Calculated properties

formula & symmetry & theory & remark & result & measured \\
\hline
LaYSc$_{2}$O$_{6}$ & R3, rhombohedral & MACE-MPA-0 (machine-learned potential) & - & ΔE$_{f}$ -3.53 eV atom⁻¹ & - \\
B2 nickel monoaluminide & Pm$\bar{3}$m, cubic & DFT-PBE & without LO-TO splitting & highest optical phonon frequency at Γ 291 1/cm & - \\
alpha-quartz silicon dioxide & - & DFT-HSE06 & - & calculated E$_{g}$ 7.43 eV & band gap = 9.0 eV (quartz, approximate) \\
YLaAl$_{2}$O$_{6}$ & P$\bar{3}$m1, trigonal & SevenNet-0+D3(BJ) (machine-learned potential) & - & bulk elastic modulus 162 GPa & - \\